Calculated properties

When a Mn dopant on a Ta site in ferroelectric TaLiO<sub>3</sub> is calculated with HSE (remark: a less sure level; less sure for a partly filled d or f shell; a charge may not be stable; the host's gap is unsure; this method missed its lab check), the E(+2/+1) - E<sub>VBM</sub> is 1.04 eV, the E<sub>CBM</sub> - E(+2/+1) is 4.39 eV, the E(+1/0) - E<sub>VBM</sub> is 1.10 eV, the E<sub>CBM</sub> - E(+1/0) is 4.32 eV, the E(0/-1) - E<sub>VBM</sub> is 1.20 eV and the E<sub>CBM</sub> - E(0/-1) is 4.23 eV.

We ran r²SCAN+rVV10 on the band of the symmetric Co-C stretch of CH bonded to two C and Co (one mode per cell) at the reacting site after the step CoCp(CO)2 → Co(C5H5)(CO)* + CO* on bare Mo(110) (1.1 nm² cell) (remark: such values missed their lab check in r2SCAN+rVV10; the product may have lower forms) and found that its vibrational frequency in the harmonic approximation is 405 cm-1 and its harmonic frequency with H replaced by D is 394 cm-1.

When tetragonal (P42/nmc) Hf0.5Zr0.5O2 with Se on 6.25% of the anion sites (stress-free, one quasi-random Hf16Zr16O60Se4 cell) is calculated with r²SCAN (remark: not checked against measurements; the tetragonal cell is distorted, and is tetragonal only on average), the smallest of the three pseudocubic lattice parameters is 5.167 Å, the intermediate pseudo-cubic cell parameter is 5.199 Å and the longest edge of the pseudocubic cell is 5.411 Å.

When a free-standing 0.56 nm diameter [10-10] nanowire of Re [P6<sub>3</sub>/mmc] (8 atoms/cell) is calculated with PBEsol + non-self-consistent spin-orbit coupling on rescaled r²SCAN geometries, the density of states at the Fermi level is 1.11 states/(eV atom).

When an O atom (neighbours In at 2.06 Å (which has 5 O), In at 2.06 Å (5 O), In at 2.11 Å (6 O); 2.77 Å from the defect) at an O vacancy (charge 0; the missing O was bonded to 3 In and 1 Ga; nearest metals Ga at 1.5 Å, In at 2.0 Å, In at 2.4 Å, In at 2.5 Å and Ga at 3.5 Å) in In-Ga-O in the amorphous phase (In:Ga at. ratio 1:1) (broadened by 1 eV, energy scale aligned to the experimental peak of ZnO) is calculated with r²SCAN with half a core hole (remark: such values missed their lab check; a learned potential made the glass), the E<sub>onset</sub> (O K-edge, σ = 0.25 Mb) is 531.25 eV, the center of mass of the O K-edge XAS spectrum between 528 and 548 eV is 538.35 eV, the E<sub>peak</sub> (O K-edge XAS, peak 1 of 3) is 532.9 eV, the O K-edge NEXAFS peak energy (2nd peak out of 3) is 541.0 eV and the energy of the 3rd of 3 peaks in the O K-edge XAS spectrum is 546.1 eV.

We ran harmonic transition-state theory on rev-vdW-DF2 on the reaction Rh(acac)(cod)* → Rh(cod)* + acac* on Rh(211) precovered with 11.2 H per nm² (1.78 nm² cell, acac: acetylacetonate, cod: 1,5-cyclooctadiene) (remark: this method missed its lab check on clean surfaces' barriers; only an estimate, as no saddle converged; may be too fast, as any rise to the separated fragments isn't counted) and found that its log10(k<sub>f</sub>/s⁻¹) at 200 °C is 10.3, its log10(k<sub>f</sub>/s⁻¹) at 300 °C is 11.0 and its log10(k<sub>f</sub>/s⁻¹) at 400 °C is 11.5.

We ran harmonic transition-state theory on optB88-vdW//rev-vdW-DF2 on the elementary step MoCl<sub>5</sub>* → MoCl<sub>4</sub>* + Cl* on the Si-terminated (110) surface of Mo<sub>3</sub>Si at a preadsorbed Si coverage of 8.9 nm⁻² (lateral cell area: 1.35 nm²) (remark: the same calculation in rev-vdW-DF2 missed its lab check on clean surfaces' barriers; it may split as it lands; further bonds break past the saddle) and found that its log10(k<sub>f</sub>/s⁻¹) at 200 °C is 8.4, its log10(k<sub>f</sub>/s⁻¹) at 300 °C is 9.0 and its log10(k<sub>f</sub>/s⁻¹) at 400 °C is 9.5.

When a Zn atom (neighbours O at 2.03, 2.05, 2.07, 2.09 and 2.19 Å; nearest metal In at 2.85 Å) in amorphous mixed oxide of indium, gallium and zinc in the atomic proportions 2:1:3 (quenched, defect-free, sample ID 6) is calculated with r²SCAN ΔSCF (remark: not checked against measurements; a learned potential made the glass), the zinc 2p core-level binding energy minus its mean value in the film without defects is -0.03 eV.

We ran HSE on interstitial O near the interface of SiO2 on 4H-SiC(11-20) (0.6 Å into the amorphous SiO2 from interface 1, bonded to 2 Si at charge +2, bonded to 2 Si at charge -2) (remark: one site in one model; a metastable level; its rebonding leaves an atom further out short of a bond; not converged with the cell's size; its depth differs with its charge; this method missed its lab check) and found that its -1/-2 trap level above the valence band edge of 4H-SiC is 2.06 eV, its -1/-2 transition level below the CBM of 4H-SiC is 1.08 eV, its ε(-1/-2) − E<sub>VBM</sub>, a-SiO<sub>2</sub> is 4.45 eV and its trap depth below the conduction band of amorphous SiO<sub>2</sub>, -1/-2 transition is 3.02 eV.

We ran HSE on Al on In's site near the interface of amorphous Al2O3 on amorphous In3GaZn2O8 (6.6 Å into the amorphous In3GaZn2O8 from interface 1, at a site bonded to 6 O) (remark: one site in one model) and found that its net spin magnetic moment in charge state 0 is 0.00 Bohr magnetons, its length of the shortest bond formed by the Al atom, with O, charge state 0 is 1.873 Å and its IAO-based partial atomic charge on Al at total charge 0 is 1.17 e.

We ran rev-vdW-DF2 on an ordered monolayer of the carboxylic acid C7H6O2 (R-COOH → RCOO* + ½ H2, R = phenyl) on clean Ta(110) single-crystal surface (5.21 × 10¹⁴ molecules/cm², 2 per cell) (remark: this kind of calculation missed its lab check; a carboxylate has bent over, and binds through its carbon too) and found that its SAM thickness (uncoated surface's top atom to molecules' top atom, H atoms excluded) is 6.0 Å.

We ran HSE06 ΔSCF on r²SCAN+rVV10 geometries on a surface O atom (bonded to H and Ti, and to Ti of the adsorbate; 0.3 Å above the adsorbate-free surface's top heavy atom) beside the adsorbed product of the step O-H* + TiBr4 → O-TiBr3* + HBr on hydroxylated anatase TiO<sub>2</sub>(001) at a terminal OH coverage of 4.7 nm⁻² (at a coverage of 0.78/nm²) (remark: its lab check passed, but had no case like this; the real surface's full reconstruction is left out; the product may have lower forms) and found that its O 1s core-level binding energy (CLBE, from the surface's pre-adsorption vacuum level, aligned to one measured peak) is 537.41 eV and its E<sub>B</sub>(O 1s) − E<sub>B</sub>(substrate O 1s) is 1.65 eV.